{"compound": "Al3NSb2", "space_group": "P3m1, no. 156", "method": "DFT-PBE", "heat of formation [eV/atom]": 0.0}